First-principles data

r2SCAN gives ruthenium monoaluminide in Pm-3m (under equibiaxial tensile strain in the (111) plane, relaxed along the normal) (remark: run without spin, though a magnetic state lies lower at the highest stress; past the first instability in r2SCAN) a length of the most stretched Ru–Al bond at 22% biaxial strain of 3.076 Å and a length of the most stretched Ru–Al bond at 24% biaxial strain of 3.122 Å.